Fe3Al5 in P4/mmm, neutral Fe vacancy (site 1 of 2), 32-atom cell, Al-rich by PBEsol => E_form 0.86 eV
FeBi2F8 in C2/m, (010) surface, 3.7 Å film by PBEsol => theoretical band gap Eg 0.41 eV
VRh in P4/mmm, (101) facet, 6.5-Å-thick slab by r2SCAN => nearest-neighbor distance averaged over all atoms 2.574 Å, height difference between the highest and lowest nuclei in the film 4.260 Å, min. internuclear distance 2.552 Å
ZrCo3B2 in R-3m by v2-sregTM => D(E) averaged from about 0.4 eV below to about 0.4 eV above EF 0.543 states/eV per atom
K3Pt2O4 in Cmcm, neutral K monovacancy (V_K) (6-fold site), supercell size: 36 atoms by PBEsol => D(E) averaged from about 0.4 eV below to about 0.4 eV above EF 0.520 states/eV per atom
TiCo2Ga in Fm-3m by MS-B86bl => D(E) averaged from about 0.4 eV below to about 0.4 eV above EF 0.375 states/eV per atom, DOS spin polarization near EF 82.87 %, largest local spin magnetic moment μ_spin 0.716 Bohr magnetons
CsHgInCl6 in P312, (11-20) facet, 10.1-Å-thick slab by PET-OMat-S (machine-learned potential) => γ_surf 0.07 J/m²
RhZn2Ga in P63/mmc, (0001) surface, 11.9 Å film by r2SCAN+D3(BJ) => theoretical band gap Eg 0.00 eV
Ta3Mo, (100) thin film, slab thickness ca. 9 Å, Miller indices {110} referred to the underlying cubic lattice by r2SCAN => D(E) averaged from about 0.2 eV below to about 0.2 eV above EF 0.938 states/eV per atom
Rb2NaP in P63/mmc, neutral Rb monovacancy (V_Rb), 32-atom supercell, elemental reference states by r2SCAN+D4 (remark: doubtful) => E_form 1.07 eV
Ti4GaC2As in P-6m2 by r2SCAN => unit-cell parameter a 3.131 Å, c 12.69 Å
Ca3Pd2In3Ge in P-62m by r2SCAN => formation energy per atom -0.65 eV/atom